Formula, Symmetry, System, Theory, Remark, Surface energy [J/m²]
(001) Cl2 Co1 S2 surface, C2/m, 7.0 Å film, MACE-MPA-0 (machine-learned potential), -, 0.18
TlInSe, C2/m, "(100) surface, 21.6 Å film", GGA-PBEsol, -, 0.27
(112̄0) α-MoB₂ surface, -, 6.0 Å film, optB86b-vdW, doubtful: it includes the strain energy of another functional's geometry, 2.53
(112̄0) Al2 La1 Y4 surface, R3̄m, 8.0 Å film, HSE, doubtful: it includes the strain energy of another functional's geometry, 1.07
(110) Ge1 Ir1 P1 surface, Pmn2₁, 10.1 Å film, PET-OMat-S (machine-learned potential), -, 1.08
(100) ordered In₀.₈Al₀.₂N surface, I4̄m2, 3.4 Å film, r²SCAN, "doubtful: the cells may differ in a second way, such as a distortion that only some of them made, so their differences needn't come from the stated change", 1.04
Rh3Cu7, C2/m, "(110) surface, 7.0 Å film", PET-MAD-S 1.6 (machine-learned potential), -, 2.09
Ti4Co5Ag, P4/mmm, "(110) surface, 6.3 Å film", BEEF-vdW, doubtful: it includes the strain energy of another functional's geometry, 1.91